Simulation summary

[ωB97M-V//ωB97X-D3(BJ)] gaseous TiF2(NMe2)2, name: bis(dimethylamido)difluorotitanium: Ti 3d share of the extra electron's orbital in the relaxed anion = 85 %, F 2p share of the extra electron's orbital in the relaxed anion = 5 %, share of the extra electron's orbital in the relaxed anion that lies outside the free atoms' occupied shells = 6 %, root-mean-square radius of the extra electron's orbital in the relaxed anion = 1.1 Å
[hybrid DFT (HSE06)] wurtzite AlN (space group P63mc), Si migration by the vacancy mechanism, path: the lowest for long-range travel within one plane, on Al's site, paired with a vacancy of Al, charge -2 (remark: a rival form or path lies close; not checked against measurements): migration volume (positive if pressure raises the barrier) = -4.6 Å³, slope of the migration barrier with tensile biaxial strain in the (001) plane = 106 meV/%, slope of the migration barrier with tensile strain under uniaxial stress along [100] (minimum over orientations) = -13 meV/%, slope of the migration barrier with tensile strain under uniaxial stress along [100] (maximum over orientations) = 139 meV/%
[DFT (r2SCAN)] amorphous ternary oxide containing gallium and zinc in a mole ratio of 1 to 1, O atom (bonded to 2 Ga and 1 Zn; 3.82 Å from the defect) at interstitial H (charge -1; as a hydroxyl; nearest metals Ga at 2.4 Å, Zn at 2.4 Å, Ga at 2.7 Å, Ga at 2.8 Å and Ga at 2.8 Å) (remark: such values missed their lab check; a learned potential made the glass; metals trap two of the electrons, and in HSE06 such forms are almost never as stable as charge +1; includes a lasting rearrangement of the glass): quadrupole coupling C_Q of ¹⁷O = 3.86 MHz, field-gradient asymmetry η = 0.42
[B2GP-PLYP-D3(BJ)//ωB97X-D3(BJ)] gas-phase ion-pair formation e⁻ + HfF4(NHMe2) → HfF3(NHMe2)⁺ + F⁻ + e⁻ (remark: not checked against measurements): thermochemical threshold energy at 0 K = 9.14 eV
[r²SCAN-D4//ωB97X-D3(BJ)] gas-phase dissociative electron attachment e⁻ + CH2C≡CH → CH2C + CH⁻, parent molecule: propargyl radical (remark: not checked against measurements): thermochemical threshold energy at 0 K = 5.71 eV
[r²SCAN+rVV10] chlorinated monoclinic HfO2(-111), with 2.3 terminal Cl and 6.9 bridging Cl per nm², surface Cl atom (bonded to Hf; level with the surface's top heavy atom; one of 3 alike): bond length Cl-Hf = 2.42 Å
[r²SCAN+rVV10] amorphous SiO₂ with a surface OH density of 4.1 nm⁻², band of the antisymmetric Si-O stretch of O bonded to two Si (the higher in wavenumber of 2 such; one mode per cell) at the reacting site after the step O-H* + O-SiH3* → (O)2SiH2* + H2 (earlier: SiH3(NiPr2) binds at O-H and loses NiPr2 as HNiPr2), supercell cross-section 1.5 nm² (remark: one small patch, and a learned potential made the glass; the product may have lower forms): mean length of the stretching bonds = 1.628 Å, Cartesian force constant between the bond's two atoms (along the bond) = 25.4 eV/Å², share of the named motion in the band = 73 %
[harmonic transition-state theory on r²SCAN+rVV10//rev-vdW-DF2] F atom transfer from adsorbed MoF₅ to the Si-terminated (112) surface of tetragonal MoSi₂, leaving MoF₄* (remark: the same calculation in rev-vdW-DF2 missed its lab check on barriers; further bonds break past the saddle): log10 of the forward rate constant in s⁻¹ (200 °C) = 9.8, log10 of the forward rate constant in s⁻¹ (300 °C) = 10.3, log10 of the forward rate constant in s⁻¹ (400 °C) = 10.6, log10 of the backward rate constant in s⁻¹ (300 °C, per site at unit coverages) = 1.2, log10 of the reaction probability per collision from the gas (300 °C) = 0.0
[r²SCAN+rVV10] Ir(111) with adsorbed SF₄ and no other surface species or termination layer, undissociated, 0.98 molecules/nm² (remark: this method missed its lab check; at best metastable, as a reacted form is lower in r2SCAN+rVV10): adsorption energy (negative if bound) = -0.93 eV
[RPBE + transition-state theory with a kT/h prefactor] an O vacancy near the interface of Hf0.5Zr0.5O2/SiO2 on Si(001), 0.1 Å into the amorphous Hf0.5Zr0.5O2 from interface 2, the first interface of SiO2 with Hf0.5Zr0.5O2, total charge 0, reaction: the O vacancy + H2 → 2 H on its cations (remark: one path at one site in one model; not checked against measurements): log10 of the zero-point-corrected reverse rate per second (at 125 °C) = -5.5, log10 of the zero-point-corrected reverse rate per second (at 400 °C) = 2.3
[scalar-relativistic MP2] an isolated pair of neutral Ti and Hg atoms, lowest electronic state found, relative to the separate atoms (remark: not checked against measurements): interaction energy (1.6 Å apart) = 15.88 eV, interaction energy (1.8 Å apart) = 7.692 eV, interaction energy (2 Å apart) = 3.647 eV, interaction energy (2.2 Å apart) = 1.712 eV, interaction energy (2.4 Å apart) = 0.853 eV, interaction energy (2.6 Å apart) = 0.326 eV
[DFT (r2SCAN)] amorphous In-Zn oxide (In:Zn = 5:1), O atom (bonded to 3 In and 1 Zn; 3.58 Å from the defect) at interstitial H (charge -1; as a hydroxyl; nearest metals In at 2.4 Å, In at 2.7 Å, In at 2.7 Å, In at 2.7 Å and In at 2.8 Å) (remark: such values missed their lab check; a learned potential made the glass; it may ionize in a larger cell; metals trap two of the electrons, and in HSE06 such forms are almost never as stable as charge +1): quadrupole coupling C_Q of ¹⁷O = -2.67 MHz, field-gradient asymmetry η = 0.79
[LAK + defect scattering theory] trigonal Al₃Cu₂ (space group P-3m1, #164), Cl substituting for Al in an off-center position, crystallographic position 2d, occupied by Al in the ideal crystal (remark: not checked against measurements): residual resistivity in the dilute limit (averaged over directions) = 30.6 μΩ cm per at.%
[DFT (r2SCAN)] amorphous ternary oxide containing indium and zinc in a mole ratio of 2 to 1, O vacancy (charge +1) (remark: not checked against measurements; a learned potential made the glass; such forms are almost never the stable ones; most sites may ionize in a larger cell; some sites aren't minima in HSE06): standard deviation of the whole ESR pattern from In, Ga and H hyperfine splittings (mean over 11 sites) = 347.2 mT, standard deviation of the whole ESR pattern from In, Ga and H hyperfine splittings (lowest of 11 sites) = 214.2 mT, standard deviation of the whole ESR pattern from In, Ga and H hyperfine splittings (highest of 11 sites) = 422.8 mT, scatter (1σ) of the standard deviation of the whole ESR pattern from In, Ga and H hyperfine splittings (over 11 sites) = 77.8 mT
[LAK on r²SCAN geometries] amorphous In-Ga-Zn oxide (In:Ga:Zn = 1:3:2), O atom (bonded to 1 In and 2 Ga; 3.07 Å from the defect) at interstitial H (charge -1; as a hydroxyl; nearest metals Zn at 2.6 Å, Ga at 2.6 Å, Ga at 2.7 Å, In at 3.3 Å and In at 3.3 Å) (remark: such values missed their lab check; a learned potential made the glass; metals trap two of the electrons, and in HSE06 such forms are almost never as stable as charge +1; the sign means little, as η is near 1): quadrupole coupling C_Q of ¹⁷O = -2.51 MHz
[RPBE on rescaled rev-vdW-DF2 geometries] single substitutional In impurity in the surface plane of Mo(110) (remark: the same calculation in rev-vdW-DF2 missed its lab check on pure metals): substitution energy (In taken from gaseous InH3 minus 3/2 H2, Mo returned to solid Mo) = -2.74 eV, segregation energy (from the like site 4.4 Å deep, negative if this site is favored) = -2.13 eV